Simulation summary

When the reaction Ti(NH3)CpCl3* → Ti(HCl)(NH2)CpCl2* on N/Ti-terminated TiN(100) is calculated with optB88-vdW//rev-vdW-DF2 (remark: the same calculation in rev-vdW-DF2 missed its lab check; probably too high; only an estimate, as no saddle converged), the activation barrier relative to the adsorbed reactant is 2.95 eV.
When vacancy-mediated aluminum diffusion in titanium diboride in P6/mmm (on the Ti sublattice, in a pair with one Ti vacancy) is calculated with r²SCAN (remark: not checked against measurements; may not be converged with the cell's size), the solute–vacancy binding enthalpy at 0 K (positive when the pair is bound) is 0.06 eV.